Calculated properties

At the PBEsol + harmonic transition-state theory on rescaled r2SCAN geometries and vibrations level, Ar migration by the interstitial mechanism in CoSi2 [Fm-3m] (at rest Ar takes a site of Co and pushes that atom out) (remark: not checked against measurements; the small cell strains the saddle, raising its energy; one saddle of the network is mostly a move of host atoms, with an assumed prefactor; an unconverged hop may be higher; a lower path may have been missed) shows a log10 of the diffusivity in m²/s (100 °C) of -45.6, a log10 of the diffusivity in m²/s (400 °C) of -28.2, a log10 of the diffusivity in m²/s (800 °C) of -20.1, an activation energy of diffusion (Arrhenius slope at 400 °C) of 2.90 eV and a log10 of the diffusion prefactor D0 in m²/s (400 °C) of -6.6.
According to r2SCAN + harmonic transition-state theory, fluorine hopping between interstitial positions in ruthenium(IV) oxide [P42/mnm] (fastest direction: [001]) (remark: not checked against measurements; run without spin, though r2SCAN would give the crystal moments; one saddle of the network is mostly a move of host atoms, with an assumed prefactor; an unconverged hop may be higher; a lower path may have been missed; most of the impurity would be trapped at vacancies, so a measured diffusivity would be lower) has a log10 of the diffusivity in m²/s (100 °C) of -9.2, a log10 of the diffusivity in m²/s (400 °C) of -8.4, a log10 of the diffusivity in m²/s (800 °C) of -8.1, an activation energy of diffusion (Arrhenius slope at 400 °C) of 0.13 eV and a log10 of the diffusion prefactor D0 in m²/s (400 °C) of -7.4.